ordered Mo<sub>2.5</sub>W<sub>0.5</sub>Ru<sub>2</sub> [P4/mmm, no. 123]; MS1; density of states within about 0.2 eV of the Fermi level 1.199 states/eV per atom
RhCo<sub>5</sub>Mo<sub>2</sub> [Amm2, no. 38], (010) plane strained biaxially by +1%; HSE03; density of states within about 0.2 eV of the Fermi level 0.542 states/eV per atom; spin polarisation near the Fermi level 28.63 %; largest spin moment on one atom 1.729 μB
NbPb<sub>2</sub>O<sub>4</sub> [I4/mmm, no. 139], using the Ba<sub>2</sub>NbO<sub>4</sub> cell parameters; DFT (PBEsol); density of states within about 0.2 eV of the Fermi level 0.406 states/eV per atom
Pb<sub>2</sub>Ir [Fm-3m, no. 225]; BLYP; density of states within about 0.2 eV of the Fermi level 0.509 states/eV per atom; mean Fermi velocity 6.558 10⁵ m/s; shear modulus (Hill average) 19.93 GPa; Young's modulus (Hill average) 54.32 GPa; elastic constant C11 106.7 GPa; elastic constant C12 45.40 GPa
PbAu<sub>4</sub> [I4/m, no. 87]; DFT (PBEsol); density of states within about 0.2 eV of the Fermi level 0.306 states/eV per atom; shear modulus (Hill average) 22.17 GPa; Young's modulus (Hill average) 62.59 GPa; elastic constant C11 141.4 GPa; elastic constant C12 92.82 GPa; elastic constant C13 115.6 GPa
Pb<sub>2</sub>AgCa [P4/nmm, no. 129]; vdW-DF-cx (remark: doubtful); density of states within about 0.2 eV of the Fermi level 0.556 states/eV per atom
Rh<sub>7</sub>Ti [Fm-3m, no. 225], (110) plane strained biaxially by +2%; r2SCAN+SOC (remark: doubtful: the k-mesh, or the interpolation on it, may be too coarse); density of states within about 0.2 eV of the Fermi level 0.907 states/eV per atom
PdTa<sub>2</sub>S<sub>6</sub> [C2/m, no. 12], (001) plane strained biaxially by -0.75%; rev-vdW-DF2; density of states within about 0.2 eV of the Fermi level 0.142 states/eV per atom
Mn2CoAl3 [P4/mmm], -3% biaxial strain in the (001) plane; rSCAN; density of states within about 0.2 eV of the Fermi level 0.362 states/eV per atom; spin polarisation near the Fermi level -22.44 %; largest spin moment on one atom 2.602 μB
CuNb<sub>6</sub>P<sub>2</sub> [P-62m, no. 189], using the Zr<sub>6</sub>CuP<sub>2</sub> cell parameters; TM; density of states within about 0.2 eV of the Fermi level 0.982 states/eV per atom
NbMnSr<sub>2</sub>O<sub>6</sub> [I4/m, no. 87]; DFT-LDA; density of states within about 0.2 eV of the Fermi level 0.130 states/eV per atom; spin polarisation near the Fermi level 59.79 %; largest spin moment on one atom 3.372 μB
SnInPd [R3m, no. 160]; DFT (PBEsol); density of states within about 0.2 eV of the Fermi level 0.423 states/eV per atom; mean Fermi velocity 7.346 10⁵ m/s
Sn<sub>2</sub>Rh<sub>3</sub>CoSc<sub>2</sub> [Fmmm, no. 69], uniaxially strained by +1.5% along [100]; HSE12s; density of states within about 0.2 eV of the Fermi level 0.370 states/eV per atom
Zr<sub>2</sub>Si [I4/mcm, no. 140], uniaxially strained by +1.5% along [001]; HSE06 hybrid DFT; density of states within about 0.2 eV of the Fermi level 0.297 states/eV per atom
ordered Zr<sub>0.5</sub>Ti<sub>0.5</sub>Co [Fm-3m, no. 225], (111) plane strained biaxially by -2.4%; WC; density of states within about 0.2 eV of the Fermi level 1.164 states/eV per atom; mean Fermi velocity 2.709 10⁵ m/s; spin polarisation near the Fermi level 5.78 %; largest spin moment on one atom 0.766 μB
GaTa<sub>6</sub>Si [P-6m2, no. 187]; AM05; density of states within about 0.2 eV of the Fermi level 1.236 states/eV per atom
Pd<sub>2</sub>Ge [P6<sub>3</sub>/mmc, no. 194]; WC; density of states within about 0.2 eV of the Fermi level 0.543 states/eV per atom
CuNi<sub>2</sub> [P-3m1, no. 164], (0001) plane strained biaxially by +1.5%; r2SCAN-L; density of states within about 0.2 eV of the Fermi level 1.258 states/eV per atom; mean Fermi velocity 2.648 10⁵ m/s; spin polarisation near the Fermi level -71.33 %; largest spin moment on one atom 0.568 μB; energy relative to the unstrained cell 5.501 meV/atom; mean in-plane stress, positive in tension 5.076 GPa
NbNi2 [Immm], +2.4% shear strain between [001] and [100]; r2SCAN+rVV10; density of states within about 0.2 eV of the Fermi level 0.698 states/eV per atom; mean Fermi velocity 4.029 10⁵ m/s; energy relative to the unstrained cell 1.177 meV/atom; shear stress 1.177 GPa
Ni<sub>2</sub>RuW<sub>2</sub>Si<sub>4</sub> [P3m1, no. 156]; r2SCAN meta-GGA; density of states within about 0.2 eV of the Fermi level 0.408 states/eV per atom; shear modulus (Hill average) 74.03 GPa; Young's modulus (Hill average) 197.2 GPa; elastic constant C11 298.8 GPa; elastic constant C12 152.2 GPa; elastic constant C13 141.5 GPa
BeAu2GeO4 [I-4]; TASK; density of states within about 0.2 eV of the Fermi level 0.337 states/eV per atom
SrPt3B [P4mm], on the lattice of CaPt3B; TM; density of states within about 0.2 eV of the Fermi level 0.345 states/eV per atom
inverse Heusler CoFe<sub>2</sub>Si, (001) plane strained biaxially by +1%; GAM; density of states within about 0.2 eV of the Fermi level 0.695 states/eV per atom; mean Fermi velocity 3.592 10⁵ m/s; spin polarisation near the Fermi level -39.97 %; largest spin moment on one atom 2.809 μB; energy relative to the unstrained cell 1.530 meV/atom; mean in-plane stress, positive in tension 2.641 GPa
A15 W, uniaxially strained by +1% along [111]; DFT (PBEsol) (remark: doubtful: the average over energy may be far from the value at the Fermi level itself, and can even change the other way); density of states within about 0.2 eV of the Fermi level 0.363 states/eV per atom
Pd<sub>4</sub>Pt<sub>2</sub>ZrHf [P4/mmm, no. 123]; HSE06 hybrid DFT (remark: doubtful: the average over energy may be far from the value at the Fermi level itself, and can even change the other way); density of states within about 0.2 eV of the Fermi level 0.152 states/eV per atom
GeSi<sub>2</sub> [Cmcm, no. 63]; DFT (PBEsol); density of states within about 0.2 eV of the Fermi level 0.430 states/eV per atom
GaWP [C2, no. 5], (001) plane strained biaxially by +1.5%; DFT (PBEsol) (remark: doubtful: it relaxed to a cell whose proportions differ from the given one's by over 8%); density of states within about 0.2 eV of the Fermi level 0.281 states/eV per atom; energy relative to the unstrained cell 4.944 meV/atom; mean in-plane stress, positive in tension 3.847 GPa
Fe2NiZnC [P4/mmm], on the lattice of Fe2NiZnN; WC; density of states within about 0.2 eV of the Fermi level 0.790 states/eV per atom; spin polarisation near the Fermi level -24.41 %; largest spin moment on one atom 1.538 μB
ScCdIn2 [P4/mmm]; r2SCAN meta-GGA; density of states within about 0.2 eV of the Fermi level 0.336 states/eV per atom; mean Fermi velocity 7.941 10⁵ m/s
In<sub>3</sub>Pt<sub>2</sub>Co [P-3m1, no. 164]; PBEsol+SOC; density of states within about 0.2 eV of the Fermi level 0.609 states/eV per atom; largest spin moment on one atom 1.094 μB; largest orbital moment on one atom, in size 0.094 μB
Cd<sub>3</sub>Mg<sub>2</sub>Ba [P4/mmm, no. 123], using the BaMg<sub>2</sub>Au<sub>3</sub> cell parameters; r2SCAN meta-GGA; density of states within about 0.2 eV of the Fermi level 0.382 states/eV per atom
B20 MnSi [P213]; v2-sregTM; density of states within about 0.2 eV of the Fermi level 0.452 states/eV per atom; spin polarisation near the Fermi level -81.28 %; largest spin moment on one atom 1.063 μB [experimental value: ordered moment 0.4 μB (B20, for Mn, approximate, helical ordered state)]